Calculations on the Ca-Cd-Pb compound CaCdPb2 [P4/mmm, #123] with r²SCAN, for the best-conducting or the mean polarisation yield an energy of the lowest plasmon for the best-conducting or the mean polarisation of 11.08 eV. With r²SCAN, for the best-conducting or the mean polarisation, we obtain for skutterudite-type nickel triphosphide (wavelength: 633, thickness: 10) (remark: above a zero of ε1 at 1.03 eV that is too damped to count) an energy of the lowest plasmon for the best-conducting or the mean polarisation of 21.97 eV. With PBEsol, for the best-conducting or the mean polarisation, we obtain for the Ca-Zn-Ga compound CaZn2Ga2 [I4/mmm, #139] (wavelength: 633, thickness: 10) an energy of the lowest plasmon for the best-conducting or the mean polarisation of 12.76 eV. Calculations on the lithium indium iodide LiInI [P-1, #2] (wavelength: 633, thickness: 10) with r²SCAN, for the best-conducting or the mean polarisation yield an energy of the lowest plasmon for the best-conducting or the mean polarisation of 3.78 eV.